Formula & Symmetry & Case & Method & Remark & Result \\
\hline
GaN (gallium nitride) & - & Mg(Ga)–Be(Ga) pair, net spin 0 μB at charge 0 and 1 μB at charge -1 & HISS & one charge is never the lowest (negative U); the spin is unsure; one vibration describes it poorly; from an extrapolated curve; such values missed their lab check & Huang Rhys factor (charge 0, from the geometry of charge -1) 25; Huang Rhys factor (charge -1, from the geometry of charge 0) 72 \\
volume diffusion of silicon in aluminum & - & - & GGA-PBEsol & the same calculation in r2SCAN missed its lab check & migration barrier of the pair of substitutional Si and a vacancy on Al sites 0.57 eV \\
InGaZnO4 (IGZO) & P2/m, No. 10 & V(Ga)–Al(Zn) pair, with its cations ordered, net spin 1 μB at charge +1 and 0 μB at charge 0 & HSE06 + one-dimensional multiphonon theory & one charge is never the lowest (negative U); the carrier changes its orbital on the way; from an extrapolated curve; other routes probably dominate; such values missed their lab check badly, and real capture can be far faster & direct multiphonon capture cross-section at 300 K (hole capture at charge 0) 4e-16 cm²; direct multiphonon capture cross-section at 150 K (hole capture at charge 0) 5.8e-16 cm²; direct multiphonon capture cross-section at 450 K (hole capture at charge 0) 3e-16 cm²; direct multiphonon capture coefficient at 300 K (hole capture at charge 0) 3.2e-09 cm³/s; activation energy of the capture cross-section near 300 K (hole capture at charge 0) -0.02 eV \\
β-gallium oxide & C2/m, No. 12 & Zn(Ga)–N(O) pair, charge +3, spin 1/2, on the Ga site with 4 O at a mean 1.84 Å and the O site with 3 Ga at a mean 1.91 Å, about Cs symmetry, nucleus: Ga with 6 O at 1.86 to 2.25 Å, 2.62 Å from the atom with the most spin & PBEsol on HSE06 geometries & the isotropic part lacks core polarization & isotropic ⁶⁹Ga hyperfine coupling a 55.2 MHz; axial ⁶⁹Ga hyperfine coupling b (A∥ = a + 2b) 3.06 MHz \\
the reaction SiH2Cl2* → SiH2Cl* + Cl* on Si-terminated TaSi2(10-12) precovered with 15.7 F per nm² & - & 1.53 nm² cell & optB88-vdW//rev-vdW-DF2 & the same calculation in rev-vdW-DF2 missed its lab check on clean surfaces' barriers; the layer has a lower arrangement that the search missed; the surface itself rearranges; counts from the reactant's rearranged layer; the top may be too high, as its layer is in a higher form than the reactant's; the search may have missed a lower arrangement of the layer; may include a further rebuilding of the surface; it binds differently on the clean surface & energy of the transition state less that on the clean surface, both relative to the gas 3.06 eV \\
Si (silicon) & - & Si(i)–Au(Si) pair, net spin 1 μB at charge 0 and 0 μB at charge -1, in a metastable form at charge 0 & r²SCAN & it has rearranged away from the named sites; one charge is never the lowest (negative U); such energies were too low in their lab check & vertical photoionization energy (hole release from charge 0) 0.77 eV \\
monoclinic HfO2 & P21/c & Si on Hf's site next to W on Hf's site, charge -1, spin 1/2, about C1 symmetry, nucleus: O with 1 W at 2.06 Å and 2 Hf at 2.09 to 2.14 Å, 2.06 Å from the atom with the most spin & r2SCAN on HSE06 geometries & may be spin-contaminated; in a test radical the isotropic part was over 25% off the all-electron value & isotropic ¹⁷O hyperfine coupling a 47.4 MHz; axial ¹⁷O hyperfine coupling b (A∥ = a + 2b) 5.90 MHz \\
reaction HI* → H* + I* on Mo(110) precovered with 2.3 (Cp) per nm² & - & 1.75 nm² cell & rev-vdW-DF2 & not checked against measurements & reaction energy (each species adsorbed separately) -2.54 eV \\
alpha-quartz silica & P3221, No. 154 & K(i)–Al(Si) pair, charge +1, spin 1/2, about C1 symmetry, nucleus: K with 8 O at 2.42 to 3.09 Å, part of the defect, 3.24 Å from the atom with the most spin & HSE & HSE06, which gave the structure, may spread the hole too far; the isotropic part lacks core polarization & isotropic ³⁹K hyperfine coupling a -0.25 MHz; axial ³⁹K hyperfine coupling b (A∥ = a + 2b) 0.05 MHz \\
amorphous In-Ga oxide (In:Ga = 1:1) & - & Ga atom (bonded to 6 O; to 4 O without the defect; 3.82 Å from the defect) at an O vacancy (charge 0; the missing O was bonded to 1 In and 2 Ga; nearest metals In at 1.3 Å, Ga at 1.6 Å, In at 3.5 Å, Ga at 3.5 Å and Ga at 3.5 Å) & r²SCAN & not checked against measurements; a learned potential made the glass; includes a lasting rearrangement of the glass; with the core hole its sign may differ & initial-state Ga 1s binding-energy shift (relative to its element's mean in the defect-free film) -0.04 eV; initial-state Ga 1s binding-energy shift (relative to the same atom without the defect) 0.07 eV \\
gaseous NiF(dmamp) & - & name: (1-dimethylamino-2-methyl-2-propoxo)fluoronickel & G0W0@ωB97X-D3(BJ)//ωB97X-D3(BJ) & not checked against measurements & binding energy of occupied level 13 (counted from the highest, with levels of like energy grouped) 12.2 eV; binding energy of occupied level 14 (counted from the highest, with levels of like energy grouped) 12.4 eV; binding energy of occupied level 15 (counted from the highest, with levels of like energy grouped) 12.5 eV; binding energy of occupied level 16 (counted from the highest, with levels of like energy grouped) 12.5 eV; binding energy of occupied level 17 (counted from the highest, with levels of like energy grouped) 12.6 eV; binding energy of occupied level 18 (counted from the highest, with levels of like energy grouped) 13.0 eV \\
Al3Sc (scandium trialuminide) & Pm-3m, No. 221 & bromine interstitial migration, at rest Br takes a site of Al and pushes that atom out & RPBE on rescaled r2SCAN geometries & not checked against measurements; the small cell strains the saddle, raising its energy & migration barrier for diffusion in three dimensions (without zero-point energy) 1.37 eV; migration barrier for diffusion in three dimensions (with zero-point energy from r2SCAN) 1.38 eV \\